Relaxed structures from a DFT study of interstitial C near the interface of nitrided SiO2 on the polar faces of 4H-SiC

They can include metastable forms and reference structures, such as a clean host or a free molecule. Learned potentials proposed many of the starting structures, and made any amorphous part.

A periodic cell (C84H3N13O62Si122, charge -1, net moment 1 μB), relaxed in r2SCAN:
284
Lattice="11.0972 0 0 -0.4268 11.089 0 -0.4669 -0.38 26.8402" pbc="T T T"
C 7.995 0.709 0.554
C 2.038 2.063 0.72
C 6.348 6.515 0.746
C 3.296 7.286 0.683
C 0.215 7.948 0.675
C 10.142 2.943 0.805
N 5.015 1.383 0.931
C 1.226 5.059 0.87
N 8.383 8.79 0.888
N 5.415 9.57 0.868
N 2.46 10.255 0.944
N 10.553 10.975 0.903
N 7.105 3.611 0.977
N 4.204 4.287 0.976
N 9.258 5.825 1.005
Si 9.74 1.14 1.319
Si 5.036 7.854 1.278
Si 2.003 8.552 1.324
Si 10.056 9.291 1.299
Si 7.113 10.012 1.262
Si 1.587 0.329 1.369
Si 6.69 1.908 1.363
Si 3.768 2.593 1.373
Si 0.775 3.335 1.437
Si 8.787 4.138 1.439
Si 5.852 4.78 1.441
Si 2.954 5.517 1.432
Si 8.057 7.077 1.403
Si 4.149 10.763 1.369
Si -0.15 6.252 1.466
C 9.694 1.14 3.221
C 5.003 7.776 3.195
C 2.001 8.5 3.224
C 10.136 9.243 3.213
C 7.139 10.034 3.189
C 1.587 0.384 3.256
C 6.72 1.863 3.251
C 3.721 2.596 3.267
C 0.755 3.338 3.301
C 8.842 4.092 3.305
C 5.865 4.832 3.307
C 2.891 5.567 3.298
C -0.11 6.292 3.317
C 7.989 7.06 3.278
C 4.151 10.739 3.253
Si 6.286 0.145 3.886
Si 3.295 0.874 3.902
Si 0.31 1.61 3.9
Si 8.418 2.358 3.902
Si 5.433 3.094 3.911
Si 2.462 3.833 3.926
Si 10.558 4.566 3.934
Si 7.567 5.332 3.93
Si 4.592 6.067 3.912
Si 1.6 6.791 3.912
Si 9.7 7.542 3.911
Si 6.709 8.302 3.863
Si 3.72 9.01 3.864
Si 0.733 9.744 3.88
Si 8.848 10.494 3.855
C 6.286 0.145 5.782
C 3.298 0.878 5.793
C 0.309 1.616 5.79
C 8.423 2.358 5.792
C 5.436 3.097 5.799
C 2.453 3.839 5.808
C 10.559 4.575 5.812
C 7.569 5.328 5.809
C 4.587 6.068 5.796
C 1.596 6.798 5.799
C 9.7 7.543 5.796
C 6.705 8.289 5.769
C 3.721 9.01 5.767
C 0.739 9.747 5.778
C 8.847 10.492 5.761
Si 1.591 0.383 6.421
Si 9.701 1.123 6.417
Si 6.717 1.866 6.426
Si 3.728 2.602 6.431
Si 0.743 3.341 6.434
Si 8.847 4.088 6.427
Si 5.861 4.828 6.428
Si 2.88 5.569 6.427
Si -0.115 6.31 6.426
Si 7.989 7.056 6.423
Si 5.003 7.791 6.418
Si 2.019 8.521 6.424
Si 10.128 9.268 6.416
Si 7.139 10.008 6.411
Si 4.152 10.734 6.415
C 1.593 0.385 8.304
C 9.704 1.126 8.299
C 6.718 1.871 8.31
C 3.727 2.604 8.309
C 0.74 3.346 8.313
C 8.844 4.094 8.299
C 5.856 4.827 8.308
C 2.877 5.567 8.302
C -0.118 6.316 8.302
C 7.991 7.055 8.309
C 5.001 7.786 8.303
C 2.02 8.523 8.314
C 10.13 9.276 8.302
C 7.139 10.008 8.3
C 4.153 10.734 8.304
Si 5.009 1.373 8.944
Si 10.114 2.856 8.931
Si 7.143 3.602 8.948
Si 4.148 4.331 8.948
Si 1.168 5.089 8.933
Si 9.277 5.815 8.944
Si 6.278 6.555 8.941
Si 0.305 8.04 8.95
Si 8.424 8.786 8.939
Si 5.433 9.503 8.948
Si -0.109 -0.093 8.958
Si 8.002 0.643 8.953
Si 2.021 2.103 8.954
Si 3.297 7.284 8.96
Si 2.444 10.248 8.957
C 8.011 0.651 10.847
C 5.011 1.372 10.824
C 2.015 2.104 10.841
C 10.104 2.865 10.799
C 7.147 3.611 10.836
C 4.146 4.326 10.833
C 1.164 5.102 10.801
C 9.279 5.822 10.836
C 6.278 6.551 10.825
C 0.296 8.049 10.84
C 8.426 8.795 10.823
C 5.432 9.491 10.842
C -0.104 -0.084 10.857
C 3.29 7.269 10.86
C 2.444 10.243 10.852
Si 0.714 3.376 11.379
Si 7.992 7.067 11.421
Si 1.597 0.383 11.534
Si 9.733 1.161 11.504
Si 6.718 1.885 11.454
Si 3.724 2.602 11.472
Si 8.86 4.1 11.49
Si 5.849 4.824 11.457
Si 2.859 5.528 11.509
Si -0.109 6.32 11.482
Si 4.995 7.756 11.496
Si 2.006 8.511 11.476
Si 10.126 9.293 11.488
Si 7.138 10.015 11.46
Si 4.159 10.736 11.46
C 0.661 3.431 13.163
C 6.722 1.897 13.319
C 3.738 2.591 13.338
C 5.852 4.827 13.341
C 7.985 7.08 13.265
C 2.006 8.488 13.348
C 7.134 10.026 13.339
C 4.165 10.724 13.335
C 9.766 1.19 13.406
C 8.851 4.125 13.423
C 2.847 5.468 13.422
C -0.113 6.351 13.375
C 4.981 7.727 13.417
C 10.107 9.314 13.401
C 1.611 0.358 13.472
Si 6.28 0.169 13.937
Si 7.545 5.376 13.883
Si 9.663 7.581 13.937
Si 3.712 9.007 13.917
Si 3.334 0.887 14.005
Si 8.438 2.387 13.972
Si 5.434 3.117 13.971
Si 2.292 3.649 14.03
Si 1.623 6.734 14.024
Si 6.707 8.287 13.962
Si 8.826 10.57 13.974
Si 0.48 1.812 14.074
Si 10.605 4.617 14.06
Si 4.54 5.958 14.054
Si 0.729 9.7 14.068
C 1.442 2.706 15.41
H 6.722 8.312 15.439
O 7.486 5.651 15.489
O 3.524 9.009 15.544
O 3.695 0.887 15.617
O 8.396 2.187 15.61
O 8.578 10.714 15.618
N 6.334 0.39 15.684
N 5.38 3.075 15.742
O 4.554 5.642 15.695
N 9.445 7.647 15.655
N 1.849 6.76 15.778
N 0.737 9.279 15.808
C -0.337 4.888 15.959
Si 7.943 0.735 16.204
Si 5.081 1.428 16.277
Si 2.205 8.387 16.254
H 1.777 2.372 16.381
Si 8.651 6.306 16.411
Si 4.985 4.449 16.726
Si -0.567 8.515 16.689
O 9.579 4.997 16.759
Si 0.829 5.94 16.948
O 0.019 7.266 17.547
O 7.965 6.924 17.715
O 7.899 0.809 17.789
O 3.866 3.86 17.802
O 6.044 5.103 17.787
O 2.62 8.358 17.798
O 4.893 1.468 17.896
O 9.954 9.41 17.91
O 1.236 5.463 18.524
Si 6.736 6.332 18.567
Si 3.932 2.512 18.708
O 5.722 7.57 18.813
O 0.124 0.583 18.882
O 2.441 1.903 18.886
Si 9.979 10.3 19.241
Si 7.578 0.237 19.251
Si 2.372 8.8 19.311
O 1.915 10.348 19.27
O 5.902 10.28 19.293
Si 1.618 0.686 19.517
O 8.464 10.517 19.684
Si 5.383 8.811 19.792
O 7.417 5.793 19.924
Si 0.671 6.245 19.872
O 10.133 6.068 20.008
O 1.312 7.758 19.957
O 3.795 8.8 20.077
O 7.445 1.558 20.17
O 4.532 2.687 20.199
O -0.429 9.754 20.644
Si 8.797 5.431 20.684
O 8.883 3.8 20.788
O 1.411 0.82 21.137
O 6.112 8.478 21.188
Si 7.893 2.624 21.306
O 1.182 5.628 21.316
Si 5.088 2.531 21.701
O 6.506 3.311 21.814
Si 0.197 10.663 21.848
O 5.425 1.003 22.159
O 8.605 6.027 22.176
O 7.631 10.394 22.163
O 8.618 1.823 22.523
Si 6.621 9.192 22.522
O 3.982 3.055 22.742
O 10.536 0.081 22.805
O 1.259 9.908 22.817
Si 1.298 5.761 22.917
Si 8.969 0.32 23.019
Si 7.763 6.542 23.436
O 2.353 6.894 23.401
O 7.392 8.1 23.378
O 5.392 9.804 23.372
O 1.845 4.354 23.48
Si 5.298 0.223 23.573
O 6.416 5.664 23.646
O -0.074 6.106 23.702
O 3.738 0.186 23.911
Si 3.183 3.642 24.005
Si 2.039 10.334 24.177
O 8.604 0.001 24.583
O 4.592 7.289 24.647
O 4.207 4.658 24.741
O 6.138 0.917 24.797
Si 5.308 5.838 24.802
O 8.658 6.487 24.765
Si 2.991 7.484 24.758
O 2.557 9.013 24.928
O 1.52 0.116 25.149
O 2.638 2.534 25.054
Si 10.155 6.037 25.067
O -0.05 2.135 25.214
O 8.286 2.372 25.355
Si 7.602 0.878 25.525
O 10.023 4.459 25.46
Si 1.431 1.644 25.686
Si 9.752 2.908 25.827
O 2.55 6.668 26.104
O -0.285 7.143 26.1
O 6.125 5.855 26.193
H 0.807 4.682 26.62

A periodic cell (C84H3N13O62Si122, charge -1, net moment 1 μB), relaxed in r2SCAN:
284
Lattice="11.0972 0 0 -0.4268 11.089 0 -0.4669 -0.38 26.8402" pbc="T T T"
C 7.991 0.701 0.543
C 2.032 2.058 0.714
C 3.291 7.287 0.699
C 0.211 7.945 0.691
C 10.135 2.937 0.799
C 6.346 6.511 0.756
N 5.01 1.375 0.924
C 1.221 5.055 0.865
N 8.381 8.782 0.888
N 5.411 9.562 0.866
N 2.454 10.246 0.941
N 10.549 10.967 0.898
N 7.101 3.605 0.973
N 4.199 4.282 0.973
N 9.256 5.82 1.006
Si 9.735 1.132 1.312
Si 5.033 7.849 1.284
Si 1.998 8.548 1.338
Si 10.051 9.285 1.304
Si 7.11 10.004 1.257
Si 1.582 0.322 1.364
Si 6.686 1.9 1.356
Si 3.763 2.586 1.367
Si 0.77 3.33 1.431
Si 8.783 4.132 1.437
Si 5.848 4.773 1.441
Si 2.95 5.511 1.431
Si 8.055 7.072 1.408
Si 4.144 10.754 1.365
Si -0.153 6.246 1.471
C 9.691 1.13 3.214
C 6.717 1.852 3.243
C 5 7.767 3.197
C 1.996 8.492 3.231
C 10.132 9.234 3.214
C 7.137 10.024 3.183
C 4.147 10.729 3.248
C 1.583 0.375 3.25
C 3.717 2.587 3.259
C 0.752 3.33 3.295
C 8.839 4.083 3.3
C 5.862 4.823 3.304
C 2.888 5.559 3.295
C -0.113 6.282 3.319
C 7.988 7.051 3.28
Si 6.283 0.134 3.878
Si 3.293 0.866 3.896
Si 0.307 1.602 3.893
Si 8.415 2.349 3.895
Si 5.43 3.084 3.904
Si 2.459 3.824 3.921
Si 10.555 4.556 3.932
Si 7.565 5.322 3.929
Si 4.588 6.057 3.91
Si 1.597 6.781 3.915
Si 9.699 7.532 3.913
Si 6.707 8.291 3.861
Si 3.716 9 3.865
Si 0.728 9.737 3.88
Si 8.845 10.484 3.852
C 6.283 0.13 5.772
C 3.296 0.868 5.785
C 0.309 1.605 5.782
C 8.421 2.345 5.783
C 5.435 3.086 5.788
C 2.452 3.828 5.801
C 10.558 4.562 5.809
C 7.568 5.314 5.806
C 4.583 6.055 5.794
C 1.594 6.784 5.8
C 9.7 7.528 5.798
C 6.705 8.274 5.763
C 3.718 8.995 5.765
C 0.735 9.736 5.774
C 8.846 10.477 5.756
Si 1.59 0.371 6.411
Si 9.7 1.11 6.407
Si 6.714 1.853 6.411
Si 3.729 2.593 6.423
Si 0.744 3.33 6.427
Si 8.846 4.074 6.422
Si 5.858 4.817 6.422
Si 2.877 5.555 6.431
Si -0.115 6.293 6.429
Si 7.988 7.042 6.421
Si 5.003 7.776 6.414
Si 2.014 8.508 6.422
Si 10.127 9.252 6.416
Si 7.137 9.991 6.402
Si 4.148 10.72 6.406
C 1.594 0.37 8.291
C 9.704 1.108 8.286
C 6.714 1.855 8.286
C 3.731 2.596 8.298
C 0.747 3.332 8.304
C 8.845 4.076 8.295
C 5.856 4.815 8.3
C 2.876 5.553 8.309
C -0.116 6.292 8.307
C 7.992 7.038 8.307
C 5.003 7.77 8.295
C 2.01 8.506 8.31
C 10.13 9.252 8.303
C 7.137 9.987 8.287
C 4.146 10.716 8.291
Si -0.106 -0.113 8.94
Si 7.993 0.623 8.924
Si 5.005 1.354 8.925
Si 2.029 2.089 8.936
Si 10.127 2.838 8.919
Si 7.137 3.583 8.928
Si 1.169 5.066 8.949
Si 9.278 5.799 8.944
Si 6.282 6.54 8.941
Si 8.422 8.766 8.937
Si 5.428 9.489 8.935
Si 4.154 4.322 8.954
Si 3.297 7.279 8.952
Si 0.302 8.011 8.959
Si 2.438 10.229 8.95
C -0.099 -0.108 10.833
C 7.992 0.625 10.805
C 5.003 1.348 10.794
C 2.04 2.08 10.809
C 10.132 2.839 10.783
C 7.139 3.584 10.807
C 4.163 4.327 10.844
C 1.172 5.07 10.831
C 9.278 5.797 10.837
C 6.287 6.541 10.831
C 3.292 7.276 10.833
C 8.424 8.774 10.826
C 5.424 9.479 10.826
C 2.431 10.219 10.85
C 0.289 8.004 10.865
Si 9.707 1.127 11.429
Si 6.698 1.858 11.418
Si 0.766 3.324 11.408
Si 8.854 4.056 11.43
Si 7.999 7.045 11.44
Si 7.124 9.995 11.441
Si 4.147 10.721 11.445
Si 1.602 0.381 11.507
Si 3.734 2.597 11.468
Si 5.874 4.814 11.473
Si 2.875 5.545 11.509
Si -0.115 6.265 11.519
Si 4.994 7.75 11.48
Si 2 8.483 11.484
Si 10.129 9.274 11.477
C 0.786 3.306 13.205
C 9.701 1.132 13.294
C 6.693 1.863 13.277
C 3.769 2.59 13.308
C 8.851 4.048 13.31
C 8.009 7.064 13.305
C 7.107 10.002 13.325
C 4.133 10.703 13.329
C 5.916 4.833 13.385
C 2.889 5.556 13.371
C 4.991 7.737 13.395
C 1.977 8.463 13.367
C 10.121 9.31 13.384
C 1.609 0.377 13.46
C -0.135 6.247 13.478
Si 6.243 0.151 13.924
Si 8.394 2.34 13.895
Si 10.598 4.408 13.944
Si 7.659 5.336 13.922
Si 3.692 8.977 13.915
Si 8.79 10.542 13.929
Si 3.342 0.908 13.974
Si 0.313 1.678 13.969
Si 5.443 3.11 13.961
Si 4.572 5.987 14.028
Si 9.687 7.592 13.969
Si 6.704 8.27 13.959
Si 2.449 3.8 14.144
Si 1.6 6.699 14.089
Si 0.744 9.729 14.051
H 6.717 8.269 15.441
O 8.266 2.178 15.527
O 8.005 5.475 15.534
O 3.509 8.931 15.543
O 3.615 0.955 15.609
C -0.357 3.523 15.588
O 8.528 10.74 15.566
N 6.256 0.38 15.675
C 0.03 2.274 15.734
N 5.383 3.099 15.734
O 4.613 5.731 15.677
N 9.528 7.823 15.684
N 0.77 9.461 15.809
N 1.628 6.814 15.879
Si 7.872 0.739 16.166
Si 5.026 1.467 16.265
Si 2.155 8.451 16.295
Si 8.953 6.403 16.465
H 0.049 1.72 16.669
Si 4.986 4.499 16.69
Si -0.585 8.829 16.694
O 10.291 5.58 16.914
Si 0.62 6.317 17.218
O 6.11 5.166 17.695
O 8.096 6.919 17.709
O 0.101 7.786 17.749
O 7.892 0.855 17.752
O 3.92 3.95 17.83
O 2.642 8.451 17.826
O 9.788 9.759 17.81
O 4.87 1.513 17.889
Si 6.809 6.369 18.501
O 1.194 5.715 18.636
Si 3.981 2.603 18.727
O 5.835 7.649 18.735
O 0.227 0.726 18.885
O 2.49 2.026 18.969
Si 9.991 10.503 19.222
Si 7.596 0.379 19.253
O 5.998 10.341 19.32
O 2.012 10.452 19.325
Si 2.445 8.893 19.351
Si 1.698 0.782 19.572
O 8.965 -0.267 19.781
Si 5.483 8.851 19.759
O 7.442 5.83 19.889
Si 0.685 6.417 20.036
O 7.403 1.733 20.12
O 10.142 6.245 20.118
O 1.42 7.883 20.116
O 3.899 8.857 20.052
O 4.612 2.789 20.204
O -0.397 9.839 20.564
Si 8.797 5.536 20.718
O 8.915 3.904 20.837
O 1.436 0.875 21.187
O 6.2 8.463 21.152
Si 7.909 2.718 21.312
O 1.19 5.681 21.396
Si 5.12 2.615 21.72
Si 0.206 10.691 21.829
O 6.537 3.392 21.879
O 5.441 1.078 22.154
O 8.553 6.137 22.195
O 7.598 10.428 22.159
O 8.639 1.849 22.479
Si 6.602 9.214 22.506
O 3.984 3.122 22.743
O 10.524 0.073 22.775
O 1.249 9.91 22.8
Si 8.964 0.345 22.991
Si 1.294 5.792 22.996
O 5.319 9.821 23.273
O 2.351 6.926 23.45
O 7.336 8.162 23.446
Si 5.28 0.25 23.535
O 1.831 4.378 23.539
Si 7.724 6.607 23.476
O 6.39 5.706 23.659
O -0.098 6.133 23.734
O 3.716 0.232 23.86
Si 3.184 3.664 24.026
Si 2.034 10.362 24.151
O 8.614 0.026 24.559
O 4.593 7.321 24.702
O 6.133 0.887 24.78
O 4.195 4.684 24.773
Si 5.297 5.862 24.828
O 8.632 6.524 24.792
Si 2.995 7.529 24.794
O 2.578 9.066 24.925
O 1.507 0.134 25.123
O 2.647 2.537 25.059
Si 10.123 6.051 25.093
O -0.052 2.16 25.207
O 8.271 2.375 25.348
Si 7.598 0.874 25.512
O 9.986 4.469 25.459
Si 1.427 1.655 25.68
Si 9.737 2.912 25.823
O 2.524 6.708 26.12
O -0.297 7.147 26.118
O 6.133 5.855 26.205
H 0.798 4.682 26.615

A periodic cell (C84H3N13O62Si122), relaxed in r2SCAN:
284
Lattice="11.0972 0 0 -0.4268 11.089 0 -0.4669 -0.38 26.8402" pbc="T T T"
C 7.985 0.709 0.554
C 2.029 2.067 0.72
C 6.342 6.524 0.747
C 3.289 7.292 0.681
C 0.211 7.952 0.672
C 10.131 2.947 0.801
N 5.005 1.39 0.931
C 1.215 5.066 0.871
N 8.372 8.797 0.891
N 5.403 9.578 0.871
N 2.449 10.262 0.945
N 10.543 10.982 0.903
N 7.095 3.618 0.975
N 4.192 4.295 0.978
N 9.249 5.833 1.007
Si 9.728 1.146 1.317
Si 5.026 7.862 1.276
Si 1.994 8.559 1.32
Si 10.045 9.297 1.292
Si 7.101 10.019 1.261
Si 1.576 0.336 1.369
Si 6.68 1.914 1.357
Si 3.756 2.6 1.37
Si 0.764 3.34 1.432
Si 8.777 4.146 1.433
Si 5.841 4.788 1.437
Si 2.943 5.525 1.431
Si 8.047 7.085 1.404
Si 4.137 10.771 1.366
Si -0.16 6.259 1.464
C 9.68 1.149 3.222
C 4.989 7.787 3.197
C 1.989 8.511 3.225
C 10.122 9.253 3.212
C 7.124 10.044 3.192
C 1.573 0.394 3.258
C 6.705 1.873 3.251
C 3.707 2.607 3.268
C 0.741 3.348 3.301
C 8.828 4.102 3.304
C 5.852 4.843 3.307
C 2.878 5.579 3.3
C -0.124 6.303 3.318
C 7.976 7.071 3.281
C 4.137 10.75 3.255
Si 6.271 0.157 3.884
Si 3.281 0.886 3.9
Si 0.294 1.621 3.896
Si 8.402 2.369 3.898
Si 5.419 3.106 3.907
Si 2.447 3.845 3.922
Si 10.543 4.577 3.929
Si 7.553 5.343 3.926
Si 4.578 6.079 3.908
Si 1.586 6.803 3.909
Si 9.686 7.554 3.908
Si 6.694 8.313 3.861
Si 3.705 9.022 3.862
Si 0.718 9.755 3.877
Si 8.833 10.504 3.851
C 6.266 0.16 5.787
C 3.278 0.894 5.798
C 0.29 1.63 5.791
C 8.403 2.373 5.795
C 5.418 3.113 5.8
C 2.436 3.855 5.809
C 10.541 4.591 5.812
C 7.551 5.343 5.81
C 4.57 6.084 5.798
C 1.579 6.815 5.802
C 9.681 7.56 5.798
C 6.686 8.305 5.772
C 3.703 9.027 5.772
C 0.719 9.762 5.78
C 8.827 10.506 5.762
Si 1.57 0.398 6.416
Si 9.681 1.136 6.412
Si 6.696 1.882 6.424
Si 3.71 2.62 6.426
Si 0.725 3.357 6.425
Si 8.827 4.104 6.419
Si 5.842 4.845 6.424
Si 2.863 5.587 6.422
Si -0.134 6.327 6.418
Si 7.969 7.073 6.418
Si 4.984 7.808 6.416
Si 2.001 8.539 6.422
Si 10.107 9.285 6.413
Si 7.119 10.023 6.41
Si 4.131 10.752 6.417
C 1.567 0.405 8.308
C 9.679 1.141 8.301
C 6.693 1.891 8.316
C 3.705 2.626 8.312
C 0.719 3.365 8.311
C 8.821 4.113 8.297
C 5.833 4.847 8.312
C 2.859 5.59 8.305
C -0.14 6.338 8.3
C 7.966 7.075 8.31
C 4.978 7.808 8.309
C 1.998 8.548 8.32
C 10.104 9.297 8.306
C 7.114 10.027 8.307
C 4.127 10.758 8.318
Si 7.975 0.661 8.95
Si 4.982 1.398 8.948
Si 2.001 2.121 8.941
Si 10.091 2.873 8.913
Si 7.119 3.623 8.942
Si 4.127 4.351 8.947
Si 1.147 5.11 8.916
Si 9.252 5.837 8.932
Si 6.254 6.576 8.94
Si 0.281 8.065 8.941
Si 8.399 8.804 8.94
Si -0.133 -0.074 8.959
Si 3.274 7.309 8.957
Si 5.407 9.525 8.951
Si 2.415 10.274 8.963
C 4.976 1.407 10.844
C 1.993 2.124 10.835
C 10.081 2.881 10.784
C 7.122 3.635 10.836
C 4.122 4.35 10.845
C 1.142 5.125 10.789
C 9.254 5.846 10.828
C 6.248 6.575 10.832
C 0.271 8.082 10.836
C 8.396 8.814 10.834
C -0.133 -0.062 10.875
C 7.977 0.672 10.851
C 3.262 7.302 10.867
C 5.398 9.518 10.854
C 2.407 10.282 10.876
Si 0.695 3.389 11.329
Si -0.131 6.353 11.442
Si 7.961 7.082 11.425
Si 9.695 1.182 11.488
Si 6.687 1.912 11.454
Si 3.684 2.634 11.486
Si 8.84 4.119 11.459
Si 5.828 4.849 11.463
Si 2.835 5.562 11.488
Si 4.968 7.783 11.502
Si 1.975 8.546 11.477
Si 10.093 9.311 11.496
Si 7.106 10.035 11.465
Si 4.128 10.768 11.465
Si 1.559 0.425 11.555
C 0.669 3.423 13.114
C 6.681 1.927 13.321
C -0.122 6.396 13.33
C 7.952 7.084 13.279
C 4.132 10.762 13.346
C 9.712 1.212 13.396
C 3.668 2.63 13.396
C 8.862 4.138 13.389
C 5.837 4.848 13.358
C 2.825 5.516 13.411
C 4.95 7.756 13.435
C 1.973 8.544 13.354
C 10.069 9.327 13.426
C 7.099 10.045 13.35
C 1.556 0.439 13.572
Si 6.251 0.197 13.946
Si 10.638 4.665 13.905
Si 7.548 5.369 13.89
Si 9.632 7.575 13.932
Si 3.683 9.045 13.925
Si 3.315 0.903 14.032
Si 8.396 2.414 13.966
Si 5.405 3.147 13.998
Si 2.248 3.766 13.992
Si 1.608 6.791 14.011
Si 6.684 8.3 13.981
Si 8.786 10.583 13.984
Si 0.33 1.872 14.071
Si 4.529 5.986 14.073
Si 0.677 9.728 14.114
O 7.616 5.474 15.513
H 6.727 8.297 15.46
O 3.485 9.091 15.549
O 8.364 2.2 15.598
C 0.937 3.156 15.619
N 9.505 7.464 15.645
O 8.546 10.73 15.626
N 6.294 0.409 15.69
O 3.624 0.978 15.653
O 4.551 5.651 15.71
N 5.372 3.092 15.755
C 0.13 4.513 15.777
N 1.882 6.798 15.755
N 0.679 9.253 15.834
Si 7.909 0.754 16.213
Si 5.056 1.456 16.299
Si 2.183 8.43 16.253
Si 8.897 5.988 16.378
O 9.89 4.66 16.544
H 1.326 2.745 16.551
Si -0.579 8.38 16.7
Si 4.991 4.46 16.75
Si 0.96 5.862 16.919
O 0.024 7.093 17.503
O 7.893 0.843 17.791
O 3.861 3.858 17.811
O 6.064 5.09 17.796
O 8.299 6.493 17.766
O 2.565 8.405 17.788
O 4.915 1.482 17.914
O 9.914 9.217 17.947
O 1.326 5.391 18.504
Si 6.92 6.231 18.551
O 0.313 0.365 18.749
Si 3.955 2.518 18.742
O 6.082 7.616 18.673
O 2.488 1.852 18.918
Si 10.049 10.198 19.216
Si 7.642 0.254 19.265
Si 2.486 8.732 19.346
O 5.996 10.262 19.302
Si 1.714 0.595 19.545
O 2.137 10.303 19.493
Si 5.563 8.74 19.718
O 8.572 10.591 19.657
Si 0.744 6.173 19.873
O 1.401 7.683 19.944
O 3.974 8.572 19.941
O 7.456 5.72 19.979
O 10.204 6.002 20.016
O 7.49 1.565 20.189
O 4.571 2.732 20.214
O -0.384 9.669 20.632
Si 8.861 5.397 20.726
O 8.952 3.771 20.854
O 1.337 0.802 21.121
O 6.233 8.402 21.14
Si 7.939 2.605 21.35
O 1.245 5.569 21.321
Si 5.124 2.54 21.719
O 6.552 3.298 21.849
Si 0.2 10.606 21.844
O 5.437 0.997 22.134
O 7.633 10.381 22.142
O 8.657 6.043 22.193
Si 6.641 9.159 22.489
O 8.658 1.785 22.552
O 10.536 -0.016 22.812
O 4.015 3.052 22.759
O 1.291 9.887 22.802
Si 1.33 5.735 22.927
Si 8.981 0.271 23.029
O 5.368 9.766 23.275
Si 7.79 6.546 23.446
O 2.372 6.885 23.397
O 7.403 8.101 23.395
Si 5.306 0.19 23.533
O 1.874 4.339 23.51
O 6.445 5.661 23.65
O -0.048 6.083 23.702
O 3.751 0.173 23.89
Si 3.216 3.629 24.028
Si 2.054 10.325 24.17
O 8.613 -0.045 24.591
O 4.606 7.282 24.643
O 6.154 0.858 24.765
O 4.24 4.647 24.759
Si 5.332 5.837 24.803
O 8.682 6.498 24.773
Si 3.006 7.478 24.756
O 2.57 9.007 24.928
O 1.532 0.111 25.136
O 2.663 2.518 25.07
Si 10.175 6.028 25.066
O -0.044 2.128 25.211
O 8.29 2.342 25.344
Si 7.606 0.848 25.516
O 10.017 4.45 25.456
Si 1.438 1.637 25.682
Si 9.75 2.896 25.818
O 2.561 6.664 26.102
O -0.268 7.135 26.101
O 6.143 5.87 26.198
H 0.797 4.687 26.622
